Ru(0001) (bare) versus SiOCH, represented by methylated amorphous SiO₂ with 2.8 Si–CH₃ and 1.4 OH per nm², initial uptake of tricarbonyl(1,3-cyclohexadiene)ruthenium after the inhibitor trimethoxy(propyl)silane (100 Pa; a layer with a one-molecule gap in each cell wherever it stays), precursor partial pressure 10 Pa / transition-state theory on rev-vdW-DF2//r2SCAN+rVV10 (no better than guessing on published processes) (remark: this method missed its lab check on sticking probabilities; first steps on ideal surfaces, not a film's selectivity; one patch of a glass that a learned potential made; the limits are for a further step that takes 1 s or no time; the slab may have a lower form; this approach missed its lab check on selectivity; uptake on Ru(0001) may be too high) / log10 uptake-rate ratio, Ru(0001) over SiOCH, at 150 °C (lower bound) 15.1 / log10 uptake-rate ratio, Ru(0001) over SiOCH, at 250 °C (lower bound) 13.5 / log10 uptake-rate ratio, Ru(0001) over SiOCH, at 350 °C (lower bound) 12.4 / upper limit of log10 of the uptake rate on Ru(0001) over that on SiOCH at 150 °C 17.6 / upper limit of log10 of the uptake rate on Ru(0001) over that on SiOCH at 250 °C 15.3 / upper limit of log10 of the uptake rate on Ru(0001) over that on SiOCH at 350 °C 13.7